molybdenite (MoS$_2$) [P6$_3$/mmc], interstitial Ar atom by DD-RSH-CAM -> minimum Ar–S interatomic distance in charge state 0 2.67 Å